crystal & space group & case & method & remark & result \\
\hline
NiIr2Cu21 & P2/m & - & HSE06 hybrid DFT & - & volume 12 Å³/atom \\
MgZr3C & #221 & - & r2SCAN meta-GGA & - & reflectance at 589 nm 45.64 %; refractive index at 589 nm 3.542; extinction coefficient at 589 nm 2.331; refractive index at 193 nm 1.908; extinction coefficient at 193 nm 1.862 \\
RhAgP2O8 & #12 & +3% biaxial strain in the (001) plane, other dimensions held & r2SCAN meta-GGA & doubtful & density of states within about 0.4 eV of the Fermi level 0.445 states/eV per atom \\
Na3CrH6 & #12 & - & mBJ & - & electron effective mass 1.75 m_e \\
BaRhO6Cl & #149 & - & DFT (PBEsol) & - & elastic constant C44 36.02 GPa; Poisson's ratio (Hill average) 0.306; longitudinal speed of sound in a polycrystal 5.598 km/s; transverse speed of sound in a polycrystal 2.961 km/s; elastic Debye temperature 411.6 K \\
PbHg5S6 & P3m1 & - & HSE06 hybrid DFT & - & calculated band gap 0.8 eV \\
BiSbSe4 & #2 & - & rev-vdW-DF2 & - & electron effective mass 0.15 m_e \\
TlPbBr3 & #140 & - & LAK & - & calculated band gap 2.6 eV \\
HfPtGe & #62 & +1.5% biaxial strain in the (010) plane, other dimensions held & DFT (PBEsol) & - & calculated band gap 0.0 eV \\
NbCoNi & #63 & - & r2SCAN meta-GGA & - & density of states within about 0.2 eV of the Fermi level 0.745 states/eV per atom; shear modulus (Hill average) 85.02 GPa; Young's modulus (Hill average) 227.5 GPa; Poisson's ratio (Hill average) 0.338; longitudinal speed of sound in a polycrystal 6.175 km/s; transverse speed of sound in a polycrystal 3.056 km/s \\
C4H12Br4FeP & F-43m & at 1 GPa & GW (G₀W₀@r2SCAN) & - & calculated band gap 4.2 eV \\
MnGa2BiO8 & Cmmm & - & optB86b-vdW+U & - & density of states within about 0.4 eV of the Fermi level 0.312 states/eV per atom; spin polarisation near the Fermi level 64.30 %; largest spin moment on one atom 2.926 μB \\
CaPb2S3 & #139 & - & HSE06 hybrid DFT & - & calculated smallest direct gap 1.626 eV; hole mass (harmonic mean over directions) 0.207 m_e \\
SbTiO3 & R3m & - & vdW-DF-cx & - & density of states within about 0.2 eV of the Fermi level 0.701 states/eV per atom; spin polarisation near the Fermi level 98.24 %; largest spin moment on one atom 0.857 μB \\
ordered GaSe0.5S0.5 & #160 & R3m order with 33% unlike pairs & MS-B86bl & doubtful: it includes the strain energy of another functional's geometry & energy relative to the P2/m order 4.960 meV/atom \\
IrCo5 & #189 & +1.2% shear strain between [1-100] and [0001] & MACE-MPA-0 (machine-learned potential) & - & energy relative to the unstrained cell 0.439 meV/atom; shear stress 1.013 GPa \\